| crystal | system | functional | remark | result |
|---|---|---|---|---|
| non-crystalline In–Ga–Zn oxide with [In]:[Ga]:[Zn] = 2:3:1 | O atom (bonded to 1 In and 3 Ga; 3.68 Å from the defect) at interstitial H (charge +1; as a hydroxyl; nearest metals Ga at 2.4 Å, Ga at 2.5 Å, Ga at 2.9 Å, Ga at 2.9 Å and In at 3.4 Å) | DFT (r2SCAN) | not checked against measurements; a learned potential made the glass; without the cell's charged background, about 0.2 eV higher per unit of positive charge; with the core hole its sign may differ | initial-state ΔBE(O 1s) vs. the O mean in the defect-free film 0.37 eV; initial-state ΔBE(O 1s) vs. the same atom without the defect 0.07 eV |
| vitreous InGaZnO4 | reaction Zn-O + CH3OH → Zn-OCH3 + H-O of one molecule with one Zn-O bond, lowest found in a search over such bonds | r2SCAN on r2SCAN+rVV10 geometries | the same calculation in r2SCAN+rVV10 missed its lab check on reaction energies; a learned potential made the glass; the search is unsure in glasses with a metal; the attacked bond doesn't fully break | energy of reaction from the separated gas molecule and glass, negative when energetically favored 0.65 eV |